2H-AlN, V_N-V_Al associate, charge -1, spin 1/2, about Cs symmetry, nucleus: Al with 4 N at 1.85 to 1.91 Å, 3.03 Å from the atom with the most spin, mean of 2 alike | HSE06 (remark: the isotropic part lacks core polarization) | smallest-magnitude principal value of the ²⁷Al hyperfine tensor: 10.1 MHz | intermediate-magnitude principal component of A(²⁷Al): 10.1 MHz | largest-magnitude principal value of the ²⁷Al hyperfine tensor: 12.9 MHz
alpha-Al2O3, H_i, charge 0, spin 1/2, about S6 symmetry, nucleus: Al with 6 O at 1.85 to 1.97 Å, 3.66 Å from the atom with the most spin, mean of 6 alike | HSE06 (remark: this charge is never the stable one; the isotropic part lacks core polarization) | smallest-magnitude principal value of the ²⁷Al hyperfine tensor: 4.06 MHz | intermediate-magnitude principal component of A(²⁷Al): 4.27 MHz | largest-magnitude principal value of the ²⁷Al hyperfine tensor: 6.16 MHz